- HfZrO₄ (HZO) (space group Pc, monoclinic), nearest-neighbor Ga(Hf)–C(O) pair, polar orthorhombic phase, Hf and Zr in alternate (001) planes, charge +1, at a 4-fold site of O, C1 symmetry, local vibrational mode: the 2nd highest of 2, an asymmetric O-C-Zr stretch: HSE06 at r²SCAN's lattice (remark: its lab check passed, but had no case like this; may lie within the host's longitudinal optical band) harmonic wavenumber 841 cm⁻¹
- TiN(111) with a full NH adlayer extending the nitrogen sublattice, C atom (bonded to 3 H and Al; one of 2 alike) of intact adsorbed AlMe2Cl, surface coverage 1.08 nm⁻²: r²SCAN ΔSCF on r²SCAN+rVV10 geometries (remark: not checked against measurements; an idealized termination; a bond of the surface opens) initial-state part of the C 1s shift (relative to C bonded to 3 H and Al in gaseous AlMe2Cl, after adding the adsorbate-free surface's work function) -2.24 eV
- GaN (gallium nitride), nearest-neighbor V(Ga)–Fe(Ga) pair, net spin moment: 3 μB for charge +1, 2 μB for charge 0: r²SCAN (remark: the spin is unsure; may be a broken-symmetry spin state; such values missed their lab check) emission bandwidth at 0 K for electron capture by a center of charge +1 0.31 eV
- aqueous cleavage of the Si-N bond of Si(OH)₃-N(SiH₃)₂ (a cluster model of silicon nitride) by H₂O₂ with its O-O bond intact, associative attack at 1 molar etchant, with 3 more water molecules included explicitly: PBE0-D3(BJ)/SMD//B3LYP-D4 (remark: this method missed its lab check) G_rel of the reactant complex (RC) at 25 °C, with the infinitely separated reactants set to zero 13.7 kJ/mol, relative Gibbs energy of intermediate 1 (adduct, 25 °C, separated reactants = 0) 77.4 kJ/mol, G_rel of the 2nd TS (H transfer, 25 °C, reference: reactants at infinite separation) 97.2 kJ/mol, second-intermediate free energy referenced to the free reactants (adduct, 25 °C) 53.9 kJ/mol, Gibbs free energy of TS3 (Si-N bond cleavage) relative to the separated reactants at 25 °C 58.4 kJ/mol, Gibbs free energy of the product complex relative to the separated reactants at 25 °C 12.3 kJ/mol
- m-hafnium oxide, nearest-neighbor Zr(Hf)–Mg(Hf) pair, charge -1, spin 1/2, about C1 symmetry, nucleus: Hf with 7 O at 2.04 to 2.23 Å, 2.23 Å from the atom with the most spin: DD-PBE0 on HSE06 geometries (remark: this charge is never the stable one) site spin magnetisation (Voronoi-cell integration) -0.011 electrons
- hydrogen interstitial (H_i) in a-InGaZnO₄ quenched at a rate of 3 K/ps, mean value over samples: HISS + transition-state theory with r²SCAN prefactors (remark: a learned potential made the glass; the activation energy is too high, to judge by measurements) lg(D / cm² s⁻¹) at 100 °C, Fermi level at E_C, with trapping at charge -1 -18.3, lg(D / cm² s⁻¹) at 200 °C, Fermi level at E_C, with trapping at charge -1 -14.8, lg(D / cm² s⁻¹) at 300 °C, Fermi level at E_C, with trapping at charge -1 -12.5
- Zr(C₂H₄)Cl₃ on Al-terminated D0₂₃-ZrAl₃(110): r²SCAN+rVV10//rev-vdW-DF2 (remark: the same calculation in rev-vdW-DF2 missed its lab check) formation energy referenced to solid Zr and gas-phase CH₄, HCl and H₂ -5.14 eV
- amorphous In-Ga-Zn-O (In:Ga:Zn = 1:1:2), O atom (bonded to 2 In and 1 Ga; 3.67 Å from the defect) at interstitial H (charge -1; as a hydroxyl; nearest metals Zn at 2.5 Å, Zn at 2.5 Å, Zn at 2.7 Å, Ga at 2.8 Å and In at 3.1 Å): LAK on r²SCAN geometries (remark: such values missed their lab check; a learned potential made the glass; it may ionize in a larger cell; metals trap two of the electrons, and in HSE06 such forms are almost never as stable as charge +1; includes a lasting rearrangement of the glass) electric quadrupole coupling constant C_Q of the O-17 nucleus 3.44 MHz
- a-HfO₂-coated WSe₂ monolayer, O vacancy (charge +2; 1.5 Å into the amorphous HfO2 from the interface; nearest its centre are O at 1.4 Å, O at 2.0 Å and Hf at 2.0 Å) in a stack: PBEsol on HSE06+D3(BJ) geometries (remark: atoms' shifts narrowly missed their lab check; one small model of the interface; includes a wider rearrangement of the stack) defect-induced initial-state O 1s core-level shift for one atom 1.4 Å from the defect center 0.10 eV, defect-induced initial-state O 1s core-level shift for one atom 2.0 Å from the defect center 1.52 eV, defect-induced initial-state Hf 4f core-level shift for one atom 2.0 Å from the defect center 0.11 eV, defect-induced initial-state Hf 4f core-level shift for one atom 2.1 Å from the defect center 0.07 eV, defect-induced initial-state O 1s core-level shift for one atom 2.2 Å from the defect center 0.64 eV, defect-induced initial-state Hf 4f core-level shift for one atom 2.4 Å from the defect center 0.49 eV
- reaction Ir(cod)(Cp)* → Ir(Cp)* + cod* on Ir(211) precovered with 7.7 CO per nm², 1.82 nm² cell, cod: 1,5-cyclooctadiene: harmonic transition-state theory on RPBE//rev-vdW-DF2 (remark: the barrier may be too high, as the path starts above the reactants' lowest state; no saddle was found on the path; may be too fast, as any rise to the separated fragments isn't counted; the reactant is unbound in this method, so this means little) log10 of the forward rate constant in s⁻¹ at 200 °C -68.6, log10 of the forward rate constant in s⁻¹ at 300 °C -54.2, log10 of the forward rate constant in s⁻¹ at 400 °C -44.0
- amorphous In-Ga-Zn-O (In:Ga:Zn = 2:3:1), O atom (bonded to 2 In and 1 Ga; 2.71 Å from the defect) at interstitial H (charge +1; as a hydroxyl; nearest metals Zn at 2.3 Å, Ga at 2.6 Å, In at 2.6 Å, In at 2.7 Å and Ga at 2.9 Å): LAK on r²SCAN geometries (remark: such values missed their lab check; a learned potential made the glass) electric quadrupole coupling constant C_Q of the O-17 nucleus 4.53 MHz
- V_O near the Si₄O₅N₂/Si(001) interface, 4.7 Å from interface 1 in a-Si₄O₅N₂, coordinated by 2 Si: HSE (remark: one site in one model; the defect moves or rebonds away from this site; its rebonding leaves an atom further out short of a bond; this method missed its lab check) (+1/0) charge transition level above the Si VBM 0.42 eV, (+1/0) charge transition level below the CBM of Si 0.70 eV, (+1/0) charge transition level above the VBM of amorphous Si₄O₅N₂ 2.77 eV, conduction band minimum of amorphous Si₄O₅N₂ minus the (+1/0) charge transition level 3.23 eV
- perovskite SrHfO₃ with 1 La and 1 Na both substituting for Sr per 8 formula units, most stable of the arrangements considered, mechanically free, symmetry Pm, pseudocubic a, b, c from shortest to longest: GGA-PBEsol (remark: not checked against measurements; includes local shifts around the defects) polar displacement parallel to a averaged over hafnium sites 0.000 angstrom, average Hf polar off-centering along b 0.009 angstrom, avg. Hf polar shift ∥ c 0.021 angstrom, formal-charge ionic polarization 5.3 μC/cm2
- α-alumina, nearest-neighbor V(Al)–Ca(Al) pair, minimum-energy configuration at every charge state: DD-r²SCAN (remark: not checked against measurements) ε(3-/2-) − E_v 3.29 eV, rate of change with pressure of E_T − E_V for the (-2/-3) level 14 meV/GPa, d(E_C − E_T)/dp, -2/-3 level 37 meV/GPa
- TaTiN₂ (space group I4₁/amd, tetragonal), Geᵢ center, ordered alloy: RPBE on r²SCAN geometries (remark: not checked against measurements; it pushes an atom of N off its site) E_sol(Ge) vs. bulk Ge 8.79 eV
- Ge (germanium), nearest-neighbor N(Ge)–C(Ge) pair, at the measured lattice, charge 0, spin 1/2, about C3v symmetry, nucleus: Ge with 4 Ge at 2.44 to 2.45 Å, 6.4 Å from the atom with the most spin, mean of 3 alike: DD-PBE0 on HSE06 geometries (remark: the isotropic part lacks core polarization) isotropic hyperfine coupling A_iso of the ⁷³Ge nucleus -1.53 MHz, uniaxial part (A∥ − A_iso)/2 of the Ge-73 hyperfine tensor -0.67 MHz
- dissociation of adsorbed SiH₂I₂ into adsorbed SiH₂I and I on the Br-covered, Si-terminated Mo₃Si(110) surface (7.4 Br nm⁻²), slab area 1.35 × 10⁻¹⁴ cm² per cell: harmonic transition-state theory on r²SCAN+rVV10//rev-vdW-DF2 (remark: the same calculation in rev-vdW-DF2 missed its lab check on clean surfaces' barriers; the layer rearranges into a higher form than its reference, and a lower one may exist) log10 of the forward rate constant in s⁻¹ at 200 °C -7.0, log10 of the forward rate constant in s⁻¹ at 300 °C -3.6, log10 of the forward rate constant in s⁻¹ at 400 °C -1.3, log10 k_b (s⁻¹ per site, unit coverages) at 300 °C 5.6
- W-for-Si substitution at the (131) twin interface in TiSi₂ with the C54 structure, on the Si site 3.2 Å from the boundary plane, 1 solute atom per 0.73 nm², a < b < c setting: r²SCAN (remark: not checked against measurements) ΔE_seg from a substitutional site in bulk TiSi₂ (negative = attractive) -0.26 eV
- bare Si(111), with adatoms and rest atoms (2×2), one impact of a neutral 25 eV Ar atom, normal incidence, b = 1.28 Å and 1.35 Å to Si atoms at 1.3 Å and 1.8 Å below the top respectively, T_s = 0 K, taken at maximum projectile force: r²SCAN+rVV10 on r²SCAN geometries (remark: not checked against measurements; one trajectory, not a mean) E_pot − E_pot(slab at rest, projectile at ∞) 9.65 eV
- substitutional Pt on the W site in amorphous Ru₄₆W₂₈N₂₆, mean of the per-site values: RPBE on r²SCAN geometries (remark: not checked against measurements; a learned potential made the glass; only 2 sites gave a value; sites were chosen for an easy hop of the host's atom) E_bind to an adjacent W vacancy (> 0 for attraction) -0.04 eV, migration energy for exchange with a neighbouring W vacancy 1.21 eV, E_a(vacancy hop) − E_a(W self-hop), from barrier difference minus vacancy binding -0.06 eV
- interstitial H near the interface of amorphous Al2O3 on ZnO(11-20), depth of 4.2 Å in amorphous Al₂O₃ from interface 2, 1 O neighbor(s) in charge state +1, 1 Al neighbor(s) in charge state -1: HSE (remark: one site in one model) total spin moment in charge state +1 0.00 μ_B, d(H–O), shortest bond of the H atom, q = +1 0.976 angstrom, IAO partial charge on H (charge state +1) 0.40 e
- rhombohedral lanthanum aluminate, Cᵢ center: G0W0 from r²SCAN + r²SCAN relaxation energies (remark: r2SCAN misplaces the host's 4f levels; a lower state may be missing; the host's gap may be too narrow; not converged with the cell's size; not checked against measurements) ε(2-/-) − E_v 4.29 eV
- the reaction HCOOH* → HCO* + OH* on Mo(110) precovered with 5.3 I per nm², 1.12 nm² cell: harmonic transition-state theory on RPBE//rev-vdW-DF2 (remark: the layer rearranges into a higher form than its reference, and a lower one may exist) log10 k_b (s⁻¹ per site, unit coverages) at 300 °C 0.7
- the reaction Ru(dmpd)2* → Ru(dmpd)* + dmpd* on Ru(0001) precovered with 0.6 dmpd per nm², 1.59 nm² cell, dmpd: 2,4-dimethylpentadienyl: r²SCAN+rVV10//rev-vdW-DF2 (remark: the same calculation in rev-vdW-DF2 missed its lab check on clean surfaces' barriers; the path may rise further; any barrier to entering the layer is left out; only an estimate, as no saddle converged) transition-state energy relative to the gas-phase reactant -0.52 eV